a Si dangling bond (backed by three O) near the interface of SiO2 on Si0.5Ge0.5(001) strained to Si, 3.6 Å into the amorphous SiO2 from interface 2, total charge 0, reaction: Si-H + HCl → Si-Cl + H2; r²SCAN+rVV10 (remark: one path at one site in one model; the products have a lower arrangement; not checked against measurements); energy of the final state relative to the neutral passivated site alone and HCl in the gas: -0.84 eV